Crystal	Symmetry	Case	Functional	Remark	Result	measured
tetragonal CaFe₄Al₈	No. 139	double counting: fixed, kelvin: 600	PBEsol+DMFT at 600 K with a fixed double counting, paramagnetic	-	DMFT gap in the paramagnetic phase 0.0 eV; mass enhancement m*/m from DFT+DMFT 2.7; electronic specific heat coefficient γ per formula unit from dynamical mean-field theory 130.7 mJ/(mol K²); maximum persistent local magnetic moment along one axis in the paramagnetic state (DMFT) 1.1 Bohr magnetons; largest instantaneous local magnetic moment along one axis from DMFT 1.96 Bohr magnetons	-
elpasolite-type (NH₄)₂NaFeF₆	-	-	r²SCAN	-	V/N 8.6 Å^3/atom	-
tetragonal NaAgHgO₂	No. 107	-	r²SCAN	-	D_calc 7.74 g/cm3; energy relative to the most stable decomposition products 66 meV atom⁻¹; cohesion energy 2.69 eV atom⁻¹; D(E_F) 0.08 per eV per atom	-
tetragonal TiAsSe	No. 129	-	r2SCAN+rVV10	the magnetic order is undecided	highest magnetic moment on any atom 0.30 Bohr magnetons; net magnetization 0.07 T; absolute value of the spin polarization at E_F 29 %; energy by which FM order is favored over the best competing order 0.0 meV per magnetic atom	-
monoclinic NaAuO₂	No. 12	-	r2SCAN+rVV10	-	net spin moment 0.00 μB per atom	-
rhombohedral BaPtF₆	No. 148	-	r²SCAN	-	D_calc 6.51 g/cm3; energy relative to the most stable decomposition products -207 meV atom⁻¹; cohesion energy 4.30 eV atom⁻¹	-
tetragonal CaEu₂Cl₂F₄	No. 139	-	r²SCAN	-	computed energy band gap 1.28 eV	-
trigonal La₂GeI₂	No. 164	-	GGA-PBE	-	computed direct band gap 0.42 eV	-
trigonal GdCrTeO₆	No. 163	-	r2SCAN+U	-	transport spin polarization for the optimal current direction 0.0 %; maximal altermagnetic spin-splitting energy 0.00 eV; avg. altermagnetic splitting ΔE_avg 0.000 eV; energy of the lowest non-altermagnetic order relative to the lowest altermagnetic order -2.8 meV per magnetic atom	-
monoclinic LiTi₂V₂O₆	No. 12	-	HSE	-	V/N 9.9 Å^3/atom	-
hexagonal LuMn₆Ge₆	No. 191	-	r²SCAN	-	net spin moment 0.00 μB per atom	-
cubic Sc₃CdN	No. 221	-	GGA-PBE	-	D_calc 4.85 g/cm3; cohesion energy 4.66 eV atom⁻¹; D(E_F) 0.35 per eV per atom	-
triclinic Mn₂ScWO₆	No. 1	-	r2SCAN+U	-	D_calc 6.25 g/cm3; energy relative to the most stable decomposition products 44 meV atom⁻¹	-
hexagonal Tl₃VCl₅	No. 193	-	r2SCAN+rVV10	-	highest magnetic moment on any atom 2.46 Bohr magnetons; net magnetization 0.00 T; energy by which FM order is favored over the best competing order -46 meV per magnetic atom	-
rhombohedral Mg₅O₃(TeO₃)₂	No. 155	-	r2SCAN+rVV10	-	D_calc 4.13 g/cm3; energy relative to the most stable decomposition products 97 meV atom⁻¹; cohesion energy 4.76 eV atom⁻¹	-
cubic K₆BeSi₈	No. 205	-	r²SCAN	-	net spin moment 0.00 μB per atom	-
orthorhombic Sr₂Ta₂Mo₂O₁₃	No. 42	-	r²SCAN	-	formation energy -2.78 eV atom⁻¹	-
rhombohedral Ca₄CoO₅	No. 160	-	r2SCAN+U+rVV10	the magnetic order is undecided	net spin moment 0.00 μB per atom	-
monoclinic CsH₂AsO₄	No. 4	-	r²SCAN	-	D_calc 3.62 g/cm3; energy relative to the most stable decomposition products 6 meV atom⁻¹; cohesion energy 3.91 eV atom⁻¹	CsH2AsO4 (I-42d): density = 3.53 g/cm³ (single crystal)
Ag2CdZn	Fm-3m	-	r²SCAN	-	D_calc 9.50 g/cm3; energy relative to the most stable decomposition products 42 meV atom⁻¹; cohesion energy 2.09 eV atom⁻¹; D(E_F) 0.25 per eV per atom	-
Bi2ThO4F2	C2/m	-	r²SCAN	-	V/N 15.5 Å^3/atom	-
tetragonal LaRuSi	No. 129	-	r²SCAN	-	formation energy -0.85 eV atom⁻¹	-
tetragonal Ag₂HgI₄	No. 82	-	r2SCAN+D4	-	net spin moment 0.00 μB per atom	-
tetragonal CaLaAlO₄	No. 107	-	TASK	-	excess of the minimum direct energy gap over E_g (DFT, TASK functional) 0.45 eV	-